DFT results

- wurtzite AlN (P63mc), Ag migration by the interstitial mechanism, path: the lowest for long-range travel within one plane, charge +1: r²SCAN (remark: not checked against measurements) lowest principal value of the migration dipole tensor, P_saddle − ⟨P_ground⟩ with the ground state averaged over its orientations (positive when it dilates the lattice) 1.5 eV, middle principal value of the elastic dipole difference between the transition state and the orientational average of the ground state, positive for expansion 3.4 eV, largest principal value of the saddle-point elastic dipole tensor relative to the orientationally averaged ground-state dipole tensor (positive for lattice expansion) 4.9 eV
- the Σ7 (321)[-111] symmetric tilt grain boundary in bcc Nb: PBEsol + Landauer transport (remark: the same calculation in r2SCAN missed its lab check) RA 0.604 fΩ m², mean electron reflection probability 53.4 %, area-normalised Landauer conductance, G/A 0.8845 ×10¹⁵ S/m²
- one Cu atom on free-standing monolayer 1T-HfS2 with two S vacancies, one in each face and as close as they can be: HSE06+rVV10 on r²SCAN+rVV10 geometries (remark: the same calculation in r2SCAN+rVV10 missed its lab check) binding energy at the most stable site, relative to the free atom (positive = bound) 3.30 eV, energy at the penetration transition state, referenced to the free atom -2.29 eV, ΔE_min (ref. adatom on pristine sheet) -0.90 eV, energy at the top of the pass-through path measured from the adatom state on the pristine monolayer 0.11 eV
- O(2×2)/Ru(0001) surface with hcp-site O at 1/4 ML coverage, surface Ru atom (bonded to O and 9 Ru, and to Cl of the adsorbate; 1.1 Å below the adsorbate-free surface's top heavy atom; one of 2 alike) beside reacted MoO2Cl2 (split into ClMoO2 (on O and Ru) and Cl (on Ru)), coverage 0.99 per nm²: r²SCAN on r²SCAN+rVV10 geometries (remark: other products may be lower) ground-state partial charge on Ru from Bader analysis 0.34 e, QTAIM charge of Ru in the presence of the core hole, including the hole's charge 0.01 e
- zinc-blende Si0.5Ge0.5, Mn-for-Si substitution, an ordered alloy, net spin 4 μB at charge -1 and 5 μB at charge -2: HSE06 (remark: such energies were too low in their lab check) vertical luminescence energy for conduction-band electron capture, initial defect charge -1 0.32 eV, optical ionization energy (vertical) for electron detrapping from charge -2 0.50 eV, classical (Franck-Condon) emission energy for radiative hole capture at charge -2 0.59 eV, vertical absorption energy for exciting a valence band electron to the defect at charge -1 0.77 eV
- bare amorphous InGaZnO4, reaction Ta(NMe2)5 → Ta(NMe2)4* + NMe2* (dissociative adsorption), 1.16 nm² cell: r²SCAN+rVV10 (remark: one patch of a glass that a learned potential made; other bonds change too) new Ta-O bond length in the product 1.88 Å, new N-Ga bond length in the product 1.89 Å
- gas-phase reaction Sc(SMe)3 → Sc(SMe)2 + SMe: ωB97M(2)//PBE0-D3(BJ) (remark: not checked against measurements) bond strength as the dissociation enthalpy at T = 298 K 365.3 kJ/mol
- bare (100) face of TiN, reaction Zr(NMe2)4 → C8H23N4Zr* + H* (by C-H scission, with the H going to the surface's N; Zr(NMe2)4 = tetrakis(dimethylamido)zirconium), 1.16 nm² cell: rev-vdW-DF2//r²SCAN+rVV10 (remark: r2SCAN+rVV10 missed its lab check on barriers) Ea from the adsorbed state 1.32 eV, ETS relative to the separated reactants -1.34 eV
- cubic gallium phosphide (GaP) (F-43m), Se substituting for P at an intrinsic stacking fault (ISF) on (111), charge +1, relative to its site in the bulk on the polar fault's lower-energy side: PBEsol on rescaled r²SCAN geometries (VASP) (remark: not checked against measurements; uncertain by about 0.005 eV from the potential step across the fault) segregation energy E_seg (negative if favourable) in locally hexagonal stacking, 0.4 Å from the fault centre on the anion-face side -0.021 eV, relative energy of the site with local hexagonal stacking 2.8 Å from the fault midplane on the cation-face side -0.017 eV
- Al(CH3CH(CH2)CH3)(EtCp) adsorbed on Al-terminated RuAl(100): rev-vdW-DF2 net adsorbate charge (Bader partitioning of the electron density) -1.10 e, ΔΦ upon adsorption (1 adsorbate per 1.61 nm²) -0.09 eV, harmonic ν_max of the adsorbate 3071 1/cm
- gas-phase dissociative ionization e⁻ + SeH(NEtMe) → Se(NEtMe)⁺ + H + 2 e⁻: ωB97M-V//ωB97X-D3(BJ) (remark: not checked against measurements) 0 K thermochemical threshold energy 10.34 eV
- HfSiO4 (I41/amd), B on O's site: DD-RSH-CAM B–O nearest-neighbour bond length for charge +5 1.45 Å, displacement of B from the lattice site in charge state +5 1.85 Å, B–O nearest-neighbour bond length for charge +3 1.46 Å, displacement of B from the lattice site in charge state +3 1.83 Å, B–O nearest-neighbour bond length for charge +2 1.49 Å, displacement of B from the lattice site in charge state +2 1.47 Å
- Ni_6 on the α-cristobalite SiO2(101) surface, surface F concentration 4.9 nm⁻², lowest form found, unreacted with the surface: rev-vdW-DF2 (remark: the same calculation in r2SCAN+rVV10 missed its lab check; an atom lies within the surface; includes the cost of raising sunken adatoms to the surface; rests on an intact structure that is metastable against reacting with the surface) energy gain per atom on clustering of isolated adatoms (positive if clustering is favourable) 1.54 eV, single-atom removal energy, referenced to an isolated adatom on the surface 1.79 eV
- O_Te + V_Te (same atomic plane) in a free-standing 2H-MoTe2 ML: HSE06 stable defect charge q (EF = midgap) 0.00 e, most positive stable charge state 0.00 e, lowest accessible stable charge state q -1 e
- TaN (P-6m2), F migration by the interstitial mechanism, at the highest saddle for diffusion along [001], F next to 3 N and 6 Ta: r²SCAN energy ħω of the lower of the two F modes transverse to the diffusion path (frozen lattice) 79 meV, higher F vibrational frequency ħω normal to the jump path in a rigid host lattice 79 meV
- reaction cyclo[CH2CH2CH2CH2CH2CH]* → cyclo[CH2CH2CH2CH2CHCH]* + H* on Al-terminated γ-TiAl(110): optB88-vdW//rev-vdW-DF2 (remark: the same calculation in rev-vdW-DF2 missed its lab check) energy barrier for the surface reaction from the adsorbed initial state 1.09 eV